orthorhombic Cs1 K1 Se1 (space group Pnma)
functional: r2SCAN + spin-orbit coupling
r2SCAN gap with the coupling: 2.78 eV

Mg2Pt4Cu3 (space group C2/m)
functional: DFT-r2SCAN
mean Bader charge (Mg): 1.63 e
mean Bader charge (Pt): -0.91 e
mean Bader charge (Cu): 0.13 e

monoclinic Ni1 Rh1 (space group C2/m)
functional: DFT-r2SCAN
interband ε2 (0.5 eV): 106
interband ε2 (0.75 eV): 78
interband ε2 (1 eV): 62
interband ε2 (1.25 eV): 56
interband ε2 (1.5 eV): 44
interband ε2 (2 eV): 29

orthorhombic Pt1 Sr2 (space group Pnnm)
functional: DFT-r2SCAN
field gradient Vzz (Sr): 5.19 ×10²¹ V/m²
field gradient's asymmetry (Sr): 0.63
quadrupole coupling size (Sr): 38.3 MHz
highest NQR line (Sr): 6.17 MHz